First-principles data

formula, system, functional, remark, result
borophosphosilicate glass (BPSG) with 3 B and 2 P atoms per 14 Si atoms (Si28B6P4O75 cell), "reaction Si-O + HF → Si-F + H-O of one molecule with one Si-O bond, attack at the Si of one SiO4 unit, 1.61 Å bond taken as typical, leaving O shared by 2 Si with a bridging angle of 150°", PBE0-D3(BJ) on r2SCAN+rVV10 geometries, the glass is a bond-switching model, "calculated gap of the cell at Γ (before the molecule comes) 7.63 eV; calculated gap of the cell at Γ (with the molecule beside it, before it reacts) 7.71 eV; calculated gap of the cell at Γ (at the transition state) 7.69 eV; calculated gap of the cell at Γ (in the product) 7.64 eV"
a-Ta2O5, "reaction Ta-O + H2 → Ta-H + H-O of one molecule with one Ta-O bond, attack at the Ta of one TaO6 unit, 2.02 Å bond taken as typical, leaving O shared by 2 Ta with a bridging angle of 167°", PBE0-D3(BJ) on r2SCAN+rVV10 geometries, a learned potential made the glass; reducing the cations instead may be far more favourable; the attacked bond doesn't fully break, calculated gap of the cell at Γ (in the product) 5.47 eV
"hydrogenated amorphous silicon nitride (a-SiN:H, 20 at.% H, Si44N62H26 supercell)", "reaction Si-N + HBr → Si-Br + H-N of one molecule with one Si-N bond, for one 1.74 Å bond chosen for a low-energy transition state, attacked Si bonded to 4 N, leaving N bonded to 1 H and 2 Si at 115° and 124° to that bond", PBE0-D3(BJ) on r2SCAN+rVV10 geometries, the glass is a bond-switching model; the molecule falls apart with no barrier; the attacked bond doesn't fully break, calculated gap of the cell at Γ (in the product) 5.61 eV
amorphous Si2N2O, "reaction Si-O + H2 → Si-H + H-O of one molecule with one Si-O bond, at one 1.63 Å bond picked for a low transition state, with the attacked Si bonded to 3 O and 1 N, and the leaving O to 2 Si at an angle of 120° to the bond", r2SCAN+rVV10, a learned potential made the glass; the attacked bond doesn't fully break, calculated gap of the cell at Γ (at the transition state) 4.22 eV; calculated gap of the cell at Γ (in the product) 4.23 eV
silicon-rich hydrogenated amorphous silicon nitride (SiN:H) with 13% H (modelled as Si52N56H16), "reaction Si-Si + H2O → Si-OH + H-Si of one molecule with one Si-Si bond, at one 2.5 Å bond picked as typical, with the attacked Si bonded to 3 N and 1 Si, and the leaving Si to 3 N and 1 Si at angles of 81°, 109° and 133° to the bond", PBE0-D3(BJ) on r2SCAN+rVV10 geometries, the glass is a bond-switching model, "calculated gap of the cell at Γ (before the molecule comes) 4.08 eV; calculated gap of the cell at Γ (with the molecule beside it, before it reacts) 4.09 eV"
a-HfSiO4, "reaction Hf-O + NH3 → Hf-NH2 + H-O of one molecule with one Hf-O bond, one site selected for a low-lying transition state and product, d(Hf–O) = 1.97 Å, ∠Hf–O–Hf = 107°, attacked Hf with 6 O neighbors, leaving O with 2 Hf", PBE0-D3(BJ) on r2SCAN+rVV10 geometries, a learned potential made the glass, "calculated gap of the cell at Γ (before the molecule comes) 6.72 eV; calculated gap of the cell at Γ (with the molecule beside it, before it reacts) 6.84 eV"
a-Si:H with C_H = 10 at.% (simulation cell: H12Si108), "reaction Si-H + HF → Si-F + H2 of one molecule with one Si-H bond, at one 1.49 Å bond picked for a low transition state, with the attacked Si bonded to H at 1.49, H at 1.49, Si at 2.30 and Si at 2.30 Å, and the leaving H to Si at 1.49 Å, the 2nd of 2 such", PBE0-D3(BJ) on r2SCAN+rVV10 geometries, a learned potential made the glass; the highest of 2 saddles, calculated gap of the cell at Γ (at the transition state) 2.20 eV
phosphosilicate glass (PSG) with P:Si = 1:8 (Si32P4O74 model), "reaction Si-O + HF → Si-F + H-O of one molecule with one Si-O bond, attack at the Si of one SiO4 unit, 1.61 Å bond taken as typical, leaving O shared by 2 Si with a bridging angle of 162°", PBE0-D3(BJ) on r2SCAN+rVV10 geometries, the glass is a bond-switching model, "calculated gap of the cell at Γ (before the molecule comes) 7.79 eV; calculated gap of the cell at Γ (with the molecule beside it, before it reacts) 7.81 eV; calculated gap of the cell at Γ (in the product) 7.83 eV"
a-Zn2SiO4, "reaction Zn-O + H2O → Zn-OH + H-O of one molecule with one Zn-O bond, one representative scissile bond (1.9 Å), attacked Zn centre bound to 4 O, leaving-group O bound to 1 Si and 2 Zn at 113° and 119° to the scissile bond", r2SCAN+rVV10, a learned potential made the glass; the attacked bond doesn't fully break; a higher saddle may lie on the way, calculated gap of the cell at Γ (at the transition state) 2.44 eV
a-SiO2, "reaction Si-O + NH3 → Si-NH2 + H-O of one molecule with one Si-O bond, attack at the Si of one SiO4 unit, 1.61 Å bond taken as typical, leaving O shared by 2 Si with a bridging angle of 158°", PBE0-D3(BJ) on r2SCAN+rVV10 geometries, a learned potential made the glass, "calculated gap of the cell at Γ (before the molecule comes) 8.24 eV; calculated gap of the cell at Γ (with the molecule beside it, before it reacts) 7.85 eV; calculated gap of the cell at Γ (at the transition state) 7.11 eV; calculated gap of the cell at Γ (in the product) 7.10 eV"
"SiOCN (amorphous, 11 at% H, model formula Si40O40N18C10H14)", "reaction Si-N + HCl → Si-Cl + H-N of one molecule with one Si-N bond, for one 1.69 Å bond between the attacked Si (bound to 2 O, 2 N) and the leaving N (bound to 1 H, 2 Si, at 117° and 135° to the bond), selected for a low-energy transition state", PBE0-D3(BJ) on r2SCAN+rVV10 geometries, the glass is a bond-switching model; the attacked bond doesn't fully break, calculated gap of the cell at Γ (in the product) 6.26 eV
"SiBCN (amorphous, 8 at% H, model formula Si28B24N54C8H10)", "reaction Si-C + HF → Si-F + H-C of one molecule with one Si-C bond, at a typical Si–C linkage of 1.96 Å, target Si bonded to 3 N and 1 C, leaving C to 1 B and 3 Si, with Si–C–X angles of 80°, 108° and 134°", PBE0-D3(BJ) on r2SCAN+rVV10 geometries, the glass is a bond-switching model; this glass's gap and easiest reactions may be those of defects; the molecule splits at another bond first, calculated gap of the cell at Γ (in the product) 3.87 eV